Calculated properties

compound	system	functional	remark	result
InGaZnO<sub>4</sub> in a low-density amorphous state at 5.24 g/cm³	24 Ga atoms, defect-free, quenched sample 6	r2SCAN	not checked against measurements; a learned potential made the glass	standard deviation of the initial-state Ga 1s core-level shift across atoms 0.32 eV; minimum initial-state ΔBE(Ga 1s) referenced to the average BE -0.63 eV; maximum initial-state Ga 1s binding-energy shift relative to the mean over these atoms 0.58 eV
gaseous ZrOCl	name: chlorooxozirconium	ωB97X-D3(BJ)	-	harmonic vibrational frequency of mode 1 of 3 (ascending order) 176 cm⁻¹; harmonic vibrational frequency of mode 2 of 3 (ascending order) 397 cm⁻¹; harmonic vibrational frequency of mode 3 of 3 (ascending order) 1002 cm⁻¹